{"formula": "NiAs-type SnCu", "case": "+2.4% isotropic strain within the (101̄0) plane", "xc": "HSE", "total energy per atom referenced to zero strain [meV atom⁻¹]": 8.412, "average in-plane normal stress (+ tensile, − compressive) [GPa]": 2.676}
{"formula": "SnSi₂Ge₃", "sg": "Cm", "case": "-2% isotropic strain within the (001) plane", "xc": "GGA-PBEsol", "total energy per atom referenced to zero strain [meV atom⁻¹]": 8.552, "average in-plane normal stress (+ tensile, − compressive) [GPa]": -2.990}
{"formula": "geikielite (MgTiO3)", "sg": "R-3", "case": "+3% biaxial strain in the (11-20) plane, other dimensions held", "xc": "GGA-PBEsol", "total energy per atom referenced to zero strain [meV atom⁻¹]": 20.60, "average in-plane normal stress (+ tensile, − compressive) [GPa]": 10.05}
{"formula": "rock-salt PbSe", "sg": "Fm-3m", "case": "+1% biaxial strain in the (110) plane", "xc": "GFN1-xTB (tight binding)", "total energy per atom referenced to zero strain [meV atom⁻¹]": 2.789, "average in-plane normal stress (+ tensile, − compressive) [GPa]": 1.673}
{"formula": "InAl₂GaBAs₅", "sg": "Cm", "case": "+2% isotropic strain within the (001) plane", "xc": "r²SCAN", "total energy per atom referenced to zero strain [meV atom⁻¹]": 7.164, "average in-plane normal stress (+ tensile, − compressive) [GPa]": 2.567}
{"formula": "rhombohedral antimony telluride", "sg": "R3̄m", "case": "+2.4% [11̄00]/[112̄0] shear strain", "xc": "r²SCAN+D3(BJ)", "total energy per atom referenced to zero strain [meV atom⁻¹]": 1.698, "shear stress τ [GPa]": 0.693}
{"formula": "VSe (vanadium monoselenide)", "sg": "P6₃/mmc", "case": "-1.6% isotropic strain within the (0001) plane", "xc": "MACE-MPA-0 (machine-learned potential)", "remark": "not the ground state", "total energy per atom referenced to zero strain [meV atom⁻¹]": 2.467, "average in-plane normal stress (+ tensile, − compressive) [GPa]": -1.378}
{"formula": "Cd₂Ge₂AsP₃", "sg": "C2", "case": "+2% strain applied along the [100] axis", "xc": "r²SCAN", "total energy per atom referenced to zero strain [meV atom⁻¹]": 2.257, "stress along the uniaxial loading direction (positive for tension) [GPa]": 1.584}
{"formula": "magnesium cadmium tin sulfide (MgCdSnS₃)", "sg": "P3m1", "case": "+1% isotropic strain within the (112̄0) plane", "xc": "r²SCAN+D3(BJ)", "total energy per atom referenced to zero strain [meV atom⁻¹]": 1.642, "average in-plane normal stress (+ tensile, − compressive) [GPa]": 1.270}
{"formula": "Ga₂NP", "sg": "R3m", "case": "-3% isotropic strain within the (0001) plane", "xc": "HSE", "total energy per atom referenced to zero strain [meV atom⁻¹]": 21.29, "average in-plane normal stress (+ tensile, − compressive) [GPa]": -7.890}
{"formula": "TiSi₃C₄", "sg": "P3m1", "case": "+2.4% [0001] uniaxial strain, lateral dimensions fixed", "xc": "r²SCAN", "total energy per atom referenced to zero strain [meV atom⁻¹]": 8.929, "stress along the uniaxial loading direction (positive for tension) [GPa]": 10.77}
{"formula": "Ga₂Al₃As₃Sb₂", "sg": "Imm2", "case": "+3% isotropic strain within the (001) plane", "xc": "GGA-PBEsol", "total energy per atom referenced to zero strain [meV atom⁻¹]": 12.60, "average in-plane normal stress (+ tensile, − compressive) [GPa]": 2.582}